| formula | symmetry | system | theory | remark | result |
|---|---|---|---|---|---|
| Mo1 N2 Ti1 | - | slab cut parallel to the (10-10) plane, thickness ~7 Å, P replacing the outermost N atoms | PBEsol | - | mean distance to the nearest neighbour 2.146 Å; height between the outermost atoms 7.793 Å; distance from a replaced site to the nearest atom of the rest of the film 2.483 Å |
| Re1 Ti1 | - | slab cut parallel to the (010) plane, roughly 9 Å in thickness, a {110} face of the cubic parent, outermost titanium substituted with aluminum | PBE | - | mean distance to the nearest neighbour 2.622 Å; height between the outermost atoms 7.292 Å; distance from a replaced site to the nearest atom of the rest of the film 2.699 Å |
| (100) Cd2 S2 Se1 Zn1 surface | I-4m2, No. 119 | 6.1 Å thick film | r2SCAN | - | mean distance to the nearest neighbour 2.433 Å; distance between the film's outermost nuclei 4.667 Å; shortest distance between two atoms 2.301 Å |
| Ge2 S1 Se3 Sn2 | Pm, No. 6 | two-dimensional crystal, thickness of 2 layers | rev-vdW-DF2 | - | mean distance to the nearest neighbour 2.601 Å; height between the outermost atoms 19.63 Å; mean spacing of the layers 11.30 Å |
| (110) N2 Ta1 Ti2 W1 surface | P4mm, No. 99 | 4.3 Å thick film | PBEsol | - | mean distance to the nearest neighbour 2.001 Å; distance between the film's outermost nuclei 2.598 Å; shortest distance between two atoms 1.941 Å |
| Ge1 Se6 Sn2 | C2/m, No. 12 | two-dimensional crystal, 1 ML | PBE+D3(BJ) | - | mean distance to the nearest neighbour 2.641 Å; height between the outermost atoms 3.246 Å; lattice constant a 3.749 Å; lattice constant b 19.46 Å |
| (101) Hf4 Ni1 P1 surface | P4/mcc, No. 124 | 8.0 Å thick film | PBEsol | - | mean distance to the nearest neighbour 2.602 Å; distance between the film's outermost nuclei 6.482 Å; shortest distance between two atoms 2.493 Å |
| silver subfluoride (Ag₂F) | P-3m1, No. 164 | (11-20) slab, 5.9 Å thick film | r2SCAN | - | mean distance to the nearest neighbour 2.426 Å; distance between the film's outermost nuclei 4.513 Å; shortest distance between two atoms 2.424 Å |
| (010) ordered HgS₀.₅Se₀.₅ surface | Cm, No. 8 | 8.5 Å thick film | PBEsol | - | mean distance to the nearest neighbour 2.520 Å; distance between the film's outermost nuclei 6.875 Å; shortest distance between two atoms 2.395 Å |
| Fe2SbAsS2 | P-1 | (010) surface, 16.1 Å film | PBEsol | doubtful | mean distance to the nearest neighbour 2.239 Å; distance between the film's outermost nuclei 14.65 Å; shortest distance between two atoms 2.120 Å |
| arsenic trisulfide (As₂S₃) | - | two-dimensional crystal | PBE | - | mean distance to the nearest neighbour 2.288 Å; height between the outermost atoms 2.599 Å; lattice constant b 11.36 Å; mean distance from S to its 2 nearest neighbours 2.297 Å |
| yttrium nitride (YN) | - | slab cut parallel to the (001) plane, thickness ~15 Å, Sc replacing the outermost Y atoms | PBEsol | - | mean distance to the nearest neighbour 2.270 Å; height between the outermost atoms 11.80 Å; distance from a replaced site to the nearest atom of the rest of the film 2.154 Å |
| Al4PAsSb2 | R3m | (11-20) surface, 10.5 Å film | PBE | - | mean distance to the nearest neighbour 2.504 Å; distance between the film's outermost nuclei 9.439 Å; shortest distance between two atoms 2.322 Å |
| (11-20) Co1 Cu1 Pt1 surface | P3m1, No. 156 | 5.3 Å thick film | PBEsol | - | mean distance to the nearest neighbour 2.404 Å; distance between the film's outermost nuclei 4.014 Å; shortest distance between two atoms 2.313 Å |
| Bi1 Sb1 Sn1 Te4 | R3m, No. 160 | two-dimensional crystal, 1 ML | rev-vdW-DF2 | - | mean distance to the nearest neighbour 3.092 Å; height between the outermost atoms 11.24 Å; lattice constant a 4.375 Å |
| CrSb2 | Pnnm | (010) surface, 13.5 Å film | PBEsol | - | mean distance to the nearest neighbour 2.676 Å; distance between the film's outermost nuclei 12.58 Å; shortest distance between two atoms 2.642 Å |